With DFT (r2SCAN), we obtain for an O atom (bonded to 1 In, 1 Ga and 1 Zn; 2.25 Å from the defect) at interstitial H (charge +1; as a hydroxyl; nearest metals In at 2.5 Å, Zn at 2.5 Å, Zn at 2.7 Å, Zn at 2.7 Å and In at 2.7 Å) in amorphous InGaZnO4 (cooled at 270 K/ps) (remark: not checked against measurements; a learned potential made the glass; without the cell's charged background, about 0.2 eV higher per unit of positive charge; with the core hole its sign may differ) an initial-state O 1s binding-energy shift (relative to its element's mean in the defect-free film) of -0.40 eV and an initial-state O 1s binding-energy shift (relative to the same atom without the defect) of 0.01 eV.